Calculated properties

| compound | space group | system | theory | result |
|---|---|---|---|---|
| TiV | R-3m, rhombohedral | - | PBE | density 5.299 g/cm³; mean nearest-neighbor separation 2.792 Å; unit-cell edge length a 2.803 Å; cell length c 13.65 Å; shortest distance between vanadium and a neighbouring atom 2.792 Å |
| TiTaW₂Mo₄ | P4/mmm, tetragonal | +2.25% biaxial strain in the (001) plane | vdW-DF2 | volume 17.5 Å³ per atom |